Q: What does r2SCAN give for an O atom (bonded to 2 In and 1 Zn; 2.56 Å from the defect) at an O vacancy holding one H (charge -1; as H on metal; the missing O was bonded to 3 In and 1 Zn; nearest metals In at 1.7 Å, Zn at 2.0 Å, In at 2.5 Å, In at 2.7 Å and In at 2.8 Å) in low-density a-InGaZnO4 (ρ = 5.53 g/cm³) (remark: not checked against measurements; a learned potential made the glass; it may ionize in a larger cell; metals trap two of the electrons, and in HSE06 such forms are almost never as stable as charge +1; without the cell's charged background, about 0.2 eV higher per unit of positive charge; with the core hole its sign may differ)?
A: The initial-state O 1s binding energy relative to the average for oxygen in the defect-free film is -0.54 eV and the initial-state contribution to the O 1s binding energy shift, referenced to the same atom with no defect present is -0.07 eV.